Calculated properties

According to RPBE//rev-vdW-DF2, AlH2(Me-amd) adsorbed on Cu(111) (Me-amd: N,N'-dimethylacetamidinate) (remark: the same calculation in rev-vdW-DF2 missed its lab check; some starts fell apart, so it may be short-lived) has an E$_{ads}$ (negative if bound) of 0.45 eV and a ΔE$_{form}$ (ref. Al(s), CH$_4$(g), NH$_3$(g), H$_2$(g)) of 5.43 eV.
At the RPBE-D3//r2SCAN+rVV10 level, acetic acid adsorbed on hydroxylated monoclinic ZrO2(-111), with 2.3 terminal OH, 2.3 bridging OH and 2.3 H2O per nm² (molecular adsorption, coverage 0.75 nm⁻²) (remark: not checked against measurements; at best metastable, as a reacted form is lower in r2SCAN+rVV10) shows an adsorption energy E$_{ads}$ (negative = exothermic) of -1.11 eV.
According to rev-vdW-DF2, TiCl$_4$ on unpassivated, bare Ag(111) (molecular adsorption, coverage 0.87 nm⁻²) (remark: the same calculation in r2SCAN+rVV10 missed its lab check) has an adsorption energy E$_{ads}$ (negative = exothermic) of -0.55 eV.
At the optB88-vdW//rev-vdW-DF2 level, Ni(PF$_3$)$_4$ adsorbed on (111)-oriented, Ni/Si-terminated NiSi after prior adsorption of 3.9 I atoms per nm² (A = 1.54 nm²) (remark: the same calculation in rev-vdW-DF2 missed its lab check on clean surfaces) shows an E$_{ads}$ (negative if bound) of -0.79 eV and a change in adsorption energy relative to the clean surface (positive = weaker binding) of -0.05 eV.
At the rev-vdW-DF2 level, ZrCl$_4$ on TiN(111) covered by a full layer of F at the positions the next N atoms would take (molecular adsorption, coverage 1.08 nm⁻²) (remark: not checked against measurements; an idealized termination; at best metastable, as a reacted form is lower in r2SCAN+rVV10) shows an adsorption energy E$_{ads}$ (negative = exothermic) of -0.35 eV.
According to RPBE//rev-vdW-DF2, NO on Rh(111) with 1.9 preadsorbed MeCp ligands per nm² (A = 1.57 nm²) (remark: the same calculation in rev-vdW-DF2 missed its lab check on clean surfaces) has an E$_{ads}$ (negative if bound) of -1.96 eV.
At the rev-vdW-DF2 level, RuF5 adsorbed on Ru/Si-terminated CsCl-type RuSi(110) precovered with 3.1 N(CH3)2 per nm² (0.97 nm² cell) (remark: this method missed its lab check on clean surfaces; an adsorbed state may be short-lived) shows an E$_{ads}$ (negative if bound) of -4.38 eV.
According to ωB97M-V//r2SCAN+rVV10, HBr on alpha-cristobalite SiO$_2$(101) bearing 4.9 surface Cl per nm² (molecular adsorption, coverage 0.61 nm⁻²) (remark: not checked against measurements) has an adsorption energy E$_{ads}$ (negative = exothermic) of -0.20 eV.
According to optB88-vdW//rev-vdW-DF2, CO adsorbed on Si-terminated NiSi2(111) precovered with 15.6 Ni per nm² (1.15 nm² cell) (remark: the same calculation in rev-vdW-DF2 missed its lab check on clean surfaces) has an E$_{ads}$ (negative if bound) of -1.59 eV and a change in adsorption energy relative to the clean surface (positive = weaker binding) of -1.33 eV.
At the optB88-vdW//rev-vdW-DF2 level, Co(acac)2 adsorbed on Co/Si-terminated CoSi(100) precovered with 10.2 H per nm² (1.56 nm² cell, acac: acetylacetonate) (remark: the same calculation in rev-vdW-DF2 missed its lab check on clean surfaces) shows an E$_{ads}$ (negative if bound) of -1.76 eV and a change in adsorption energy relative to the clean surface (positive = weaker binding) of 1.27 eV.
At the rev-vdW-DF2 level, NO adsorbed on Ir(111) precovered with 2.9 CH2CHCH2 per nm² (1.03 nm² cell) (remark: this method missed its lab check on clean surfaces) shows an E$_{ads}$ (negative if bound) of -2.34 eV and a change in adsorption energy relative to the clean surface (positive = weaker binding) of -0.11 eV.
According to RPBE//rev-vdW-DF2, SiF$_4$ adsorbed on Si-terminated IrSi(011) (axes b < a < c) precovered with 10.2 F per nm² (A = 1.57 nm²) (remark: the same calculation in rev-vdW-DF2 missed its lab check on clean surfaces; the surface itself rearranges; the layer rearranges into a lower form than its reference; the layer has a lower arrangement that the search missed; the search may have missed a lower arrangement of the layer; may include a further rebuilding of the surface) has an E$_{ads}$ (negative if bound) of 0.07 eV and a change in adsorption energy relative to the clean surface (positive = weaker binding) of -0.03 eV.
According to r2SCAN+rVV10//rev-vdW-DF2, RuCl4 adsorbed on CH3-precovered Ru(0001) with 5.9 CH3 per nm² (simulation cell of 1.02 nm² in the surface plane) (remark: the same calculation in rev-vdW-DF2 missed its lab check on clean surfaces; may be bound too weakly, as this method favours another spin) has an E$_{ads}$ (negative if bound) of -4.63 eV.
According to r2SCAN+rVV10//rev-vdW-DF2, CH3 adsorbed on Si-terminated CoSi2(111) precovered with 3.4 (EtCp) per nm² (1.49 nm² cell) (remark: the same calculation in rev-vdW-DF2 missed its lab check on clean surfaces; the layer has a lower arrangement that the search missed) has an E$_{ads}$ (negative if bound) of -2.16 eV.
At the r2SCAN+rVV10//rev-vdW-DF2 level, Al(N(CH$_3$)$_2$)2Cl(ads) on aluminum/ruthenium-terminated RuAl(110) (remark: the same calculation in rev-vdW-DF2 missed its lab check; the slab's lower magnetic state isn't used) shows an E$_{ads}$ (negative if bound) of -3.32 eV and a formation energy referenced to solid Al and gas-phase CH$_4$, NH$_3$, HCl and H$_2$ of -0.69 eV.
At the rev-vdW-DF2//r2SCAN+rVV10 level, SiMe4 adsorbed on GaN(0001), with NH2 on three in four of the top Ga atoms and NH3 on the rest (molecular adsorption, coverage 0.95 nm⁻²) (remark: not checked against measurements; the slab has an unscreened polarization field) shows an adsorption energy E$_{ads}$ (negative = exothermic) of -0.31 eV.
At the r2SCAN+rVV10//rev-vdW-DF2 level, AlCl3 adsorbed on the Al-terminated Al3Ta(110) surface pre-covered by 15.1 F nm⁻² (simulation cell of 1.4 nm² in the surface plane) (remark: the same calculation in rev-vdW-DF2 missed its lab check on clean surfaces; the surface itself rearranges; the layer rearranges into a lower form than its reference; it may split as it lands; the search may have missed a lower arrangement of the layer; may include a further rebuilding of the surface) shows an E$_{ads}$ (negative if bound) of -1.61 eV.
At the RPBE//rev-vdW-DF2 level, SiH$_4$ adsorbed on Si-terminated PtSi(011) (axes b < a < c) precovered with 10.1 F per nm² (A = 1.58 nm²) (remark: the same calculation in rev-vdW-DF2 missed its lab check on clean surfaces; the surface itself rearranges; the layer rearranges into a lower form than its reference; an adsorbed state may be short-lived; it may split as it lands; the layer has a lower arrangement that the search missed; may include a further rebuilding of the surface) shows an E$_{ads}$ (negative if bound) of 0.04 eV and a change in adsorption energy relative to the clean surface (positive = weaker binding) of -0.08 eV.
At the RPBE-D3//r2SCAN+rVV10 level, SiH2(NEt2)2 adsorbed on bare wurtzite ZnO(10-10) (molecular adsorption, coverage 0.54 nm⁻²) (remark: not checked against measurements; partly dissociated, with a bond stretched by over 18%) shows an adsorption energy E$_{ads}$ (negative = exothermic) of -3.05 eV.
At the rev-vdW-DF2 level, SiH$_2$I$_2$ on CH$_3$-covered C54 TiSi$_2$(111) (Si-terminated, initially 10.3 CH$_3$/nm²) (A = 1.36 nm²) (remark: this method missed its lab check on clean surfaces; the surface itself rearranges; the layer rearranges into a lower form than its reference; the layer has a lower arrangement that the search missed; may include a further rebuilding of the surface) shows an E$_{ads}$ (negative if bound) of -0.45 eV.
At the rev-vdW-DF2 level, OH adsorbate on a clean IrO$_2$(110) substrate (molecular adsorption, coverage 0.83 nm⁻²) (remark: the same calculation in r2SCAN+rVV10 missed its lab check; the thin slab distorts) shows an adsorption energy E$_{ads}$ (negative = exothermic) of -3.57 eV.
At the rev-vdW-DF2 level, CO2 adsorbed on Al/Cu-terminated η2-CuAl(001) (axes b < c < a) (remark: this method missed its lab check) shows an E$_{ads}$ (negative if bound) of -1.56 eV and a formation energy E$_f$ with respect to gaseous H$_2$O, CH$_4$ and H$_2$ of 0.43 eV.
According to optB88-vdW//rev-vdW-DF2, SiH$_3$N(CH$_3$)$_2$ on PF$_3$-covered, Si-terminated Mo$_3$Si(110) (PF$_3$ coverage 3.7 nm⁻²) (A = 1.35 nm²) (remark: the same calculation in rev-vdW-DF2 missed its lab check on clean surfaces; the layer rearranges into a higher form than its reference, and a lower one may exist) has an E$_{ads}$ (negative if bound) of -1.33 eV and a change in adsorption energy relative to the clean surface (positive = weaker binding) of 0.77 eV.
At the rev-vdW-DF2 level, SiHCl$_3$ on tetragonal MoSi$_2$(112), Si-terminated, precovered with C$_6$H$_6$ (1.8 nm⁻²) (A = 1.65 nm²) (remark: this method missed its lab check on clean surfaces) shows an E$_{ads}$ (negative if bound) of -0.61 eV.